DFT results

r2SCAN meta-GGA gives GdAgOSe (P4/nmm) a ΔHf of -2.13 eV atom⁻¹. DFT-LDA gives SrAg2SnS3Se (P21) (remark: doubtful: it includes the strain energy of another functional's geometry) a ΔHf of -0.75 eV atom⁻¹. r2SCAN+rVV10 predicts that TiCo6Ge6 (P6/mmm) (remark: doubtful: it includes the strain energy of another functional's geometry) has a ΔHf of -0.18 eV atom⁻¹. PET-OMAD-S (machine-learned potential) predicts that Pt4Au3 (R3) has a ΔHf of 0.06 eV atom⁻¹. DFT (PBEsol) predicts that Hf5C4O (R-3m) has a ΔHf of -1.34 eV atom⁻¹. r2SCAN meta-GGA predicts that In2Ga3Al3As8 (P3m1) (P3m1 order with 40% unlike pairs) has a ΔHf of -0.47 eV atom⁻¹. r2SCAN meta-GGA gives Pd4Cu5 (C2/m) a ΔHf of -0.10 eV atom⁻¹. vdW-DF2 gives AuPdCo6In4 (P3m1) (remark: doubtful: it includes the strain energy of another functional's geometry) a ΔHf of 0.30 eV atom⁻¹. DFT (PBEsol) gives Pb5S2SeTe2 (I4mm) a ΔHf of -0.42 eV atom⁻¹. DFT-LDA predicts that MnPt2Al (Cmmm) (remark: not the ground state) has a ΔHf of -0.58 eV atom⁻¹. DFT (PBEsol) predicts that Cu4GeTe5 (R-3m) has a ΔHf of 0.01 eV atom⁻¹. MACE-MPA-0 (machine-learned potential) predicts that Sc4IrNi2Zn (R-3m) has a ΔHf of -0.61 eV atom⁻¹. r2SCAN meta-GGA predicts that Pd5Mn2Sb (I4/mmm) (remark: not the ground state) has a ΔHf of -0.44 eV atom⁻¹. MACE-MPA-0 (machine-learned potential) gives Zn2Cd3S3Se2 (Imm2) a ΔHf of -0.68 eV atom⁻¹. LAK gives Ti4In2Sn5Ge (Cm) (remark: doubtful: it includes the strain energy of another functional's geometry) a ΔHf of 0.00 eV atom⁻¹. rev-vdW-DF2 predicts that ZrTeSe2 (Pm) has a ΔHf of -0.95 eV atom⁻¹. DFT (PBEsol) predicts that Ca2ZrPbO6 (P21/c) has a ΔHf of -2.61 eV atom⁻¹. SCAN+rVV10 gives GaAl3N3As (P3m1) a ΔHf of -0.85 eV atom⁻¹. SevenNet-l3i5 (machine-learned potential) predicts that Mg2NiGa3 (R-3m) has a ΔHf of -0.26 eV atom⁻¹. r2SCAN+D3(BJ) gives In5Bi3S3 (Pmm2) (remark: doubtful: it includes the strain energy of another functional's geometry) a ΔHf of -0.30 eV atom⁻¹. PET-OMat-S (machine-learned potential) predicts that Sc6FeZn5 (Immm) has a ΔHf of -0.34 eV atom⁻¹. r2SCAN meta-GGA gives Hf3Co2Ti2Si5 (Pmm2) a ΔHf of -0.24 eV atom⁻¹. HSE06 hybrid DFT gives Pd5In2 (Cccm) (remark: doubtful: it includes the strain energy of another functional's geometry) a ΔHf of -0.62 eV atom⁻¹. r2SCAN+SOC gives ordered CaAl1.5Ga2.5 (C222) a ΔHf of -0.41 eV atom⁻¹. SG4 gives AgNaAl2Te4 (I-4) a ΔHf of -0.37 eV atom⁻¹. DFT (PBEsol) predicts that Eu2CuAu3Ge4 (C222) has a ΔHf of -0.55 eV atom⁻¹. DFT (PBEsol) predicts that MgCd3Zn6S10 (Pm) has a ΔHf of -0.79 eV atom⁻¹. DFT-LDA predicts that Cu2CdTiSeS3 (P1) (remark: doubtful: it includes the strain energy of another functional's geometry) has a ΔHf of -0.69 eV atom⁻¹. SevenNet-0 (machine-learned potential) predicts that β-RbCuC2 has a ΔHf of 0.19 eV atom⁻¹. BEEF-vdW gives BiVSe4 (C2/m) (remark: doubtful: it includes the strain energy of another functional's geometry) a ΔHf of -0.34 eV atom⁻¹. MACE-MPA-0 (machine-learned potential) predicts that Co2AlGa2 (P-3m1) has a ΔHf of -0.33 eV atom⁻¹. HSE06 hybrid DFT predicts that BeZn2SeTe2 (P3m1) has a ΔHf of -0.65 eV atom⁻¹.